We ran LAK on r2SCAN geometries on a Ga atom (neighbours O at 1.85, 1.87, 1.89 and 2.06 Å; nearest metal Ga at 2.61 Å; 5.06 Å from the defect) at an O vacancy holding one H (charge 0; as H on metal; the missing O was bonded to 3 Ga; nearest metals Ga at 1.5 Å, Ga at 2.0 Å, Ga at 3.0 Å, Ga at 3.2 Å and Ga at 3.3 Å) in Ga2O3 in the amorphous phase (remark: not checked against measurements; a learned potential made the glass; the isotropic part lacks core polarization; this form is never the stable one in HSE06) and found that its ⁶⁹Ga isotropic HFC constant is 1032 MHz, its ⁶⁹Ga principal hyperfine coupling (smallest in magnitude) is 991 MHz, its ⁶⁹Ga hyperfine principal value (intermediate in magnitude) is 995 MHz and its principal ⁶⁹Ga HFCC (largest in magnitude) is 1112 MHz.